Simulation summary

Q: What does r²SCAN+rVV10 give for Ti₂O₃(011̄2) with a Rh(110) overlayer?
A: The work of separation W_sep is 2.93 J/m², the shortest film–substrate distance is 2.05 Å and the contact potential difference is 1.58 eV.

Task: estimate the r²SCAN+rVV10 result for MoO₃(100) with a Na₂O(110) overlayer.
Answer: work of separation W_sep 0.721 J/m², shortest film–substrate distance 2.27 Å and interfacial dipole shift -2.56 eV

Q: What does r²SCAN+rVV10 give for TaRuSb(110) with a NaBr(100) overlayer?
A: The work of separation W_sep is 0.520 J/m², the shortest film–substrate distance is 2.85 Å and the interfacial dipole shift is -1.44 eV.

Task: estimate the r²SCAN+rVV10 result for Pr₂O₂S(011̄1) with a NbPd₃(001) overlayer (remark: this method failed a lab check: work of separation).
Answer: work of separation W_sep 2.26 J/m²

Q: What does r²SCAN+rVV10 give for Rb₂HgO₂(001) with a NaBr(100) overlayer?
A: The work of separation W_sep is 0.245 J/m², the shortest film–substrate distance is 3.41 Å and the interfacial dipole shift is 1.19 eV.

Task: estimate the r²SCAN+rVV10 result for Te(101̄0) with a V₅Si₃(100) overlayer (remark: this method failed a lab check: work of separation).
Answer: work of separation W_sep 3.10 J/m²

Task: estimate the r²SCAN+rVV10 result for GaPO₄(101̄2) with a LiPd(0001) overlayer (remark: this method failed a lab check: work of separation).
Answer: work of separation W_sep 2.83 J/m²

Q: What does r²SCAN+rVV10 give for Fd-3m Si(100) on P-3m1 MgO2H2(0001)?
A: The work of separation W_sep is 0.241 J/m², the shortest film–substrate distance is 2.47 Å and the interfacial dipole shift is 0.595 eV.

Q: What does r²SCAN+rVV10 give for Co(0001) on In2O3(01−12) (corundum structure) (remark: this method failed a lab check: a work of adhesion's change between two substrates)?
A: The work of separation W_sep is 2.04 J/m², the work of adhesion (limited to the metal's work of cohesion) is 2.04 J/m² and the contact angle is 102 °.

Task: estimate the r²SCAN+rVV10 result for tetragonal GeO₂(100) with a hexagonal Si₃N₄(101̄0) overlayer, lattice match 2.
Answer: work of separation W_sep 1.12 J/m², shortest film–substrate distance 1.75 Å and interfacial dipole shift 2.17 eV

Q: What does r²SCAN+rVV10 give for Rb₂S₅(001) with a CdTe(110) overlayer?
A: The work of separation W_sep is 0.222 J/m², the shortest film–substrate distance is 2.74 Å and the interfacial dipole shift is 0.845 eV.

Task: estimate the r²SCAN+rVV10 result for K₂PtCl₄(201) with a rhombohedral GeTe(112̄0) overlayer.
Answer: work of separation W_sep 0.199 J/m², shortest film–substrate distance 2.99 Å and interfacial dipole shift 0.419 eV

Task: estimate the r²SCAN+rVV10 result for monoclinic ZrO₂(111̄) with a ZnWO₄(111) overlayer, lattice match 2.
Answer: work of separation W_sep 1.56 J/m², shortest film–substrate distance 1.95 Å and interfacial dipole shift 0.227 eV

Q: What does r²SCAN+rVV10 give for RbLaSe₂(101̄4) with an Ag(100) overlayer, lattice match 2 (remark: this method failed a lab check: work of separation)?
A: The work of separation W_sep is 0.729 J/m².

Task: estimate the r²SCAN+rVV10 result for Li₃TaO₄(001) with a Re(101̄0) overlayer (remark: this method failed a lab check: work of separation).
Answer: work of separation W_sep 1.47 J/m²

Q: What does r²SCAN+rVV10 give for AlInN₂(100) [wurtzite (11-20)] with a BiOI(001) overlayer?
A: The work of separation W_sep is 0.448 J/m², the shortest film–substrate distance is 3.01 Å and the interfacial dipole shift is -1.08 eV.

Q: What does r²SCAN+rVV10 give for Ta₂N(112̄1̄) with a PdCoO₂(011̄5) overlayer?
A: The work of separation W_sep is 3.64 J/m², the shortest film–substrate distance is 1.97 Å and the contact potential difference is -0.0423 eV.

Task: estimate the r²SCAN+rVV10 result for Cmc21 K2S3(010) on P21/c TaON(100).
Answer: work of separation W_sep 0.816 J/m², shortest film–substrate distance 2.53 Å and interfacial dipole shift -1.38 eV

Q: What does r²SCAN+rVV10 give for WC(112̄0) with a V₂GaC(0001) overlayer?
A: The work of separation W_sep is 6.17 J/m², the shortest film–substrate distance is 2.26 Å and the contact potential difference is 0.115 eV.

Q: What does r²SCAN+rVV10 give for NaH(100) with a CuGaS₂(103) overlayer?
A: The work of separation W_sep is 0.762 J/m², the shortest film–substrate distance is 1.60 Å and the interfacial dipole shift is 1.95 eV.

Q: What does r²SCAN+rVV10 give for CuInSe₂(101) with a ScPO₄(100) overlayer?
A: The work of separation W_sep is 0.287 J/m², the shortest film–substrate distance is 2.30 Å and the interfacial dipole shift is 0.0140 eV.

Q: What does r²SCAN+rVV10 give for InP(110) with a Cu₂GeTe₃(010) overlayer (remark: this method failed a lab check: work of separation)?
A: The work of separation W_sep is 1.25 J/m².

Q: What does r²SCAN+rVV10 give for cubic ZnS(110) with a Ba₄As₂O(001) overlayer?
A: The work of separation W_sep is 1.05 J/m², the shortest film–substrate distance is 2.29 Å and the interfacial dipole shift is -2.00 eV.

Task: estimate the r²SCAN+rVV10 result for CoAl(110)/S-terminated 211 MAX-type Ti₂SC(0001).
Answer: work of separation W_sep 2.24 J/m², work of adhesion (limited to the metal's work of cohesion) 2.24 J/m², contact angle 99.4 ° and separation between the metal and substrate slabs 2.01 Å